Computed values

When the cesium yttrium thallium sulfide CsY2TlS4 (#187) is calculated with SG4, the low-frequency dielectric constant is 15.4.
When intermetallic Au5Li4 (#139) is calculated with PET-MAD-S 1.6 (machine-learned potential) (remark: without LO-TO splitting), the highest-frequency Γ mode without LO–TO splitting is 373 1/cm.
When intermetallic Nb2CrMn3Co6 (#12) is calculated with PET-OMat-S (machine-learned potential), the minimum optical phonon frequency ω_min at the Γ point (imaginary modes negative) is 106.7 1/cm.
We ran DFT-PBEsol on Sc3RuIr2Ga3 (P-62m) (on the lattice of Sc3RuCo2Ga3) and found that its mean NN distance is 2.594 Å and its ⟨dNN⟩ (Ir site, 9-fold coordination) is 2.660 Å.
We ran DFT-PBEsol on the europium cobalt ruthenium silicide Eu2Co3RuSi4 (#21) ([010] axis strained uniaxially by +1%) and found that its lattice parameter a is 5.560 Å, its length of lattice vector b is 9.969 Å, its unit-cell edge length c is 5.561 Å, its theoretical density is 7.480 g/cm³, its mean NN distance is 2.422 Å and its minimum first-shell coordination distance d_min of Ru is 2.324 Å.
When InGa2P2Sb (#44) (under biaxial strain of +0.5% in the (010) plane) is calculated with DFT-r2SCAN, the longest Sb bond length in the first coordination shell is 2.759 Å and the perpendicular strain ε⊥ along the (010) normal is -0.272 %.
We ran WC on PdGeS (Pca21) (+1.5% biaxial strain in the (010) plane) (remark: doubtful: the gap is so narrow that the bands may be crossed or inverted) and found that its calculated minimum direct band gap is 0.461 eV.
When intermetallic Cu10AlCo (#189) is calculated with DFT-r2SCAN, the E_f is 0.00 eV atom⁻¹.